r²SCAN+rVV10 predicts that a loss peak (mostly the O-H stretch of weakly hydrogen-bonded OH bonded to Si; the higher in wavenumber of 2 such) in the infrared difference spectrum (after less before, reacting groups only, field normal to the surface, 20 cm-1 line width) of the step O-H* + HfCp2Cl2 → O-Hf(C5H5)2Cl* + HCl on alpha-cristobalite SiO2 (101) surface carrying 4.9 × 10¹⁴ single silanols/cm² (slab model with a cell area of 1.6 nm²) (remark: such values missed their lab check in r2SCAN+rVV10; the product may have lower forms) has a harmonic wavenumber of 3772 cm-1.
r²SCAN on HSE06 geometries predicts that the H-Al pair (H(i)–Al(Hf)) in hafnium(IV) oxide (#29) (charge +1, spin 1/2, about C1 symmetry, nucleus: Hf with 7 O at 2.05 to 2.26 Å, 2.13 Å from the atom with the most spin) (remark: a lower, rearranged state exists; the electron may be partly the host's own; the isotropic part lacks core polarization) has an isotropic ¹⁷⁷Hf hyperfine coupling a of -13.2 MHz and an axial ¹⁷⁷Hf hyperfine coupling b (A∥ = a + 2b) of -0.30 MHz.